DFT results

We ran a collision-limit estimate on r2SCAN-D4//PBE0-D3(BJ) on the gas-phase reaction TaCl5(PMe3) → TaCl5 + PMe3 (remark: not checked against measurements) and found that its log10 k∞ (s⁻¹), upper bound, 200 °C is 3.9, its log10 k∞ (s⁻¹), upper bound, 300 °C is 6.4 and its log10 k∞ (s⁻¹), upper bound, 400 °C is 8.1.